Calculated properties

According to HISS, orthorhombic LiRbO (Pnma) has a theoretical largest E_g near the Fermi energy of 4.542 eV and a theoretical HOMO-LUMO energy gap ΔE_HL of 4.542 eV.